TlSbO3 (R-3), neutral Tl vacancy, 30-atom cell, from the pure elements
functional: BLYP
remark: doubtful: it includes the strain energy of another functional's geometry
formation energy: 2.99 eV

ordered Sr₀.₇₅Ca₀.₂₅Rh₂ (Cm), neutral Vac_Sr (next to 12 Rh and 4 Sr), 36-atom supercell, referenced to the pure elements
functional: PBEsol
formation energy: 3.02 eV

LiNi₂IO₆ (R3), neutral Ni_I, 40-atom supercell, referenced to the pure elements
functional: r²SCAN+rVV10
remark: doubtful: it includes the strain energy of another functional's geometry
formation energy: 0.95 eV

InGa₂P₃ (C2), neutral Vac_Ga (site 1 of 2), 36-atom supercell, referenced to the pure elements
functional: PBEsol
formation energy: 4.31 eV

SrCu₂GeS₄ (P3₂21), neutral Hᵢ, 24-atom supercell, referenced to the pure elements
functional: HSE06
remark: doubtful: it includes the strain energy of another functional's geometry
formation energy: 1.49 eV

In₈PAs₃Sb₄ (Pm), neutral Vac_Sb (site 4 of 4), 32-atom supercell, referenced to the pure elements
functional: PBEsol
formation energy: 2.11 eV

ordered Sn₀.₇₅Si₀.₂₅O₂ (Immm), neutral Oᵢ, 36-atom supercell, referenced to the pure elements
functional: PBEsol
formation energy: 1.94 eV

Ga₄Al₂N₅P (Cm), neutral Vac_Ga (site 3 of 4), 36-atom supercell, referenced to the pure elements
functional: r²SCAN+D4
formation energy: 4.91 eV